Simulation summary

| crystal | case | functional | remark | result |
|---|---|---|---|---|
| O vacancy near the interface between amorphous SiO2 and monolayer MoS2, SiO2 on top | 3.2 Å deep in the a-SiO2 layer measured from interface 2, bonded to 2 Si | HSE06+D3(BJ) | one site in one model; one charge is only metastable; not converged with the cell's size; this method missed its lab check | ε(+2/0) − E_VBM, a-SiO2 2.18 eV; Ec − E(+2/0), amorphous SiO2 5.29 eV |
| C_i near the interface of nitrided SiO2 with polar-face 4H-SiC | 0.6 Å into the amorphous SiO2 from interface 2, the C face, (000-1), of 4H-SiC against nitrided SiO2, bonded to 1 N + 1 O + 1 Si at charge +2, bonded to 1 N + 1 O + 2 Si at charge -2 | HSE | one site in one model; one charge is only metastable; includes a wider rearrangement of the stack; this method missed its lab check | ε(-1/-2) − E_VBM, a-SiO2 5.86 eV; Ec − E(-1/-2), amorphous SiO2 1.62 eV |
| interstitial O near SiO2 on polar GaN faces | 0.2 Å into the GaN from interface 1, the Ga face, (0001), of GaN against SiO2, bonded to 4 Ga at charge +2, bonded to 3 Ga at charge -2 | HSE | one site in one model; includes a wider rearrangement of the stack; the defect moves or rebonds away from this site; its depth differs with its charge; this method missed its lab check | ε(+1/0) − E_VBM, a-SiO2 2.38 eV; Ec − E(+1/0), amorphous SiO2 5.09 eV |